Computed values

| formula | space group | system | method | result |
|---|---|---|---|---|
| hexagonal BaAu5 | P6/mmm | ε_[1-100] = +4.5%, uniaxial | DFT (PBEsol) | E_strained − E_unstrained 4.860 meV atom⁻¹; uniaxial stress σ (positive in tension) 1.906 GPa |
| cubic Ca3VO4 | Pm-3m | - | HSE06 hybrid DFT | calculated band gap 4.09 eV |